Simulation summary

We ran r²SCAN on a silicon-on-aluminum substitution in theta-aluminum(III) oxide (Al site surrounded by 4 O atoms averaging 1.77 Å away, m_tot(q = +1) = 0 μB, m_tot(q = 0) = 1 μB) (remark: one charge is never the lowest (negative U); such barriers missed their lab check, and real ones can be far lower) and found that its height of the crossing point above the initial-state minimum in the configuration coordinate diagram, hole capture at q = 0 is 0.94 eV.

When the aqueous ligand substitution [NbO(H3SiO4)(OH)2(H2O)2] + H4SiO4 → [NbO(H3SiO4)2(OH)(H2O)2] + H2O (ligand, in any protonation state: silicate) is calculated with PBE0-D3(BJ)/SMD//B3LYP-D4 with 12 explicit outer waters (remark: not checked against measurements, and ωB97M-V/SMD's mean absolute error on binding constants is 2.5 log units), the decadic logarithm of K_eq at 25 °C is 3.4.

When an ordered monolayer of the thiol C7H8S (R-SH → RS* + H*, R = benzyl, H* on a surface anion) on bare GaN(10-10) surface (2.43 molecules/nm², 2 per cell) is calculated with rev-vdW-DF2, the mean count of surface attachment bonds is 1 per molecule and the mean bond length between adsorbate S and surface Ga is 2.27 Å.

We ran DD-PBE0 + transition-state theory with r²SCAN prefactors on hydrogen-occupied oxygen vacancy (one H) in a-Al-Sn-Zn-O, metal atomic ratio Al:Sn:Zn = 1:2:4 (per-site values, averaged) (remark: a learned potential made the glass; not checked against measurements) and found that its lg(k/s⁻¹) at 100 °C of the lowest-barrier reaction turning metal-bound H into hydroxyl, q = +1 is -2.8, its lg(k/s⁻¹) at 250 °C of the lowest-barrier reaction turning metal-bound H into hydroxyl, q = +1 is 1.9 and its lg(k/s⁻¹) at 400 °C of the lowest-barrier reaction turning metal-bound H into hydroxyl, q = +1 is 4.5.

We ran r²SCAN on a Ga atom (bonded to 4 O; 3.53 Å from the defect) at an O vacancy holding one H (charge +1; as H on metal; the missing O was bonded to 2 In and 1 Ga; nearest metals Ga at 1.9 Å, In at 2.7 Å, Ga at 3.0 Å, Ga at 3.2 Å and In at 3.2 Å) in amorphous In-Ga-O with In:Ga = 1:2 (remark: not checked against measurements; a learned potential made the glass; without the cell's charged background, about 0.2 eV higher per unit of positive charge; with the core hole its sign may differ) and found that its ΔE_B(Ga 1s, initial state) with respect to the pristine-film Ga average is -0.36 eV and its initial-state Ga 1s core-level shift (CLS) from the same atom's binding energy in the pristine structure is 0.09 eV.

When Er-substituted polar orthorhombic HfO2 with Er on 6.25% of cation sites and 1.56% of the O sites vacant to compensate it ((111) layer under equibiaxial strain of +2%, one Hf30Er2O63 special quasi-random cell, domain-wall-free polarization reversal through the tetragonal phase) is calculated with r²SCAN+rVV10 (remark: not checked against measurements; the tetragonal structure is distorted), the activation barrier for ferroelectric switching is 46.8 meV per formula unit, the energy offset of the reversed-polarization state from the starting state, without dopant migration is 12.4 meV per formula unit, the P_sp (half the switching charge along c) is 44.1 μC/cm² and the out-of-plane component of the spontaneous polarization (P_s) is 25.1 μC/cm².

We ran ωB97M-V/SMD//B3LYP-D4 on the Ge-Si bond-breaking step in wet etching of SiGe (modeled by the GeH2F-SiH3 cluster) by liquid water (3 additional explicit water molecules, pure water, direct pathway without an adduct) (remark: this method missed its lab check; ωB97M-V's barriers for Ge and SiGe are far above those from measured etch rates) and found that its ΔG‡ component at 25 °C from the electronic energy in vacuum is 183.6 kJ mol⁻¹, its continuum solvation contribution to ΔG‡ at 25 °C is -53.8 kJ mol⁻¹, its vibrational zero-point term in the activation Gibbs energy at T = 25 °C is -4.1 kJ mol⁻¹, its thermal correction to ΔH‡ at 25 °C (ZPE not included) is 0.6 kJ mol⁻¹ and its −TΔS contribution to ΔG‡ at 25 °C is 39.7 kJ mol⁻¹.

We ran LDA on perovskite-type BaTiO3 in which lead replaces 1 of the barium atoms in 8 formula units (zero applied stress) (remark: not checked against measurements) and found that its energy with respect to 0.875 BaTiO3 + 0.125 PbTiO3 in their perovskite phases is 5.3 meV per formula unit.

When the short-circuited RuO2(100)/Pca2_1-Hf0.5Zr0.5O2(001)/RuO2(100) heterostructure with each electrode terminated by its O plane (8 cation planes thick, ordered alloy, rutile RuO2 strained to fit the film, abrupt single-domain model, polarization counted from cubic fluorite, with 1/2 O removed for each outermost cation at its top interface, polarized away from the top interface, planes counted from the interface that the polarization points away from) is calculated with r²SCAN+rVV10 (remark: not checked against measurements), the cation–anion polar displacement along the film normal in cation plane 2 is 0.31 Å, the cation–anion polar displacement along the film normal in cation plane 3 is 0.27 Å, the cation–anion polar displacement along the film normal in cation plane 4 is 0.28 Å, the cation–anion polar displacement along the film normal in cation plane 5 is 0.28 Å, the cation–anion polar displacement along the film normal in cation plane 6 is 0.27 Å and the cation–anion polar displacement along the film normal in cation plane 7 is 0.26 Å.

We ran PBEsol on a H monomer on Nb(100) (remark: not checked against measurements) and found that its E_ads (vs. isolated atom, negative = bound) is -3.084 eV.

We ran r²SCAN+rVV10//rev-vdW-DF2 on Ir(MeCp)(cod) adsorbed on Ir(111) precovered with 3.7 NH per nm² (1.61 nm² cell, cod: 1,5-cyclooctadiene) (remark: the same calculation in rev-vdW-DF2 missed its lab check on clean surfaces; the layer has a lower arrangement that the search missed; the search may have missed a lower arrangement of the layer; it binds differently on the clean surface) and found that its shift in adsorption energy vs. the clean surface (positive if weaker) is 0.33 eV.

When the protolysis of Ir(acac)(CO)2 by HBr in the gas phase, giving IrBr(CO)2 and Hacac (Hacac: acetylacetone (enol), acac: acetylacetonate) is calculated with ωB97X-D3(BJ), the Δ_rS(298 K, 1 bar) is 57.8 J/(mol K) and the vibrational zero-point term in Δ_rH is 9.3 kJ mol⁻¹.